According to DFT-r2SCAN, the Ti_Al-H_i pair in copper dialuminide (I4/mcm, tetragonal) (θ phase structure, 96-site supercell, 3.87 Å apart, sharing 1 host neighbour, H beside 2 Al) (remark: not checked against measurements; the interaction reaches far, so further shells and periodic images may matter) has a binding energy Eb (positive values indicate an attractive interaction) of 0.128 eV.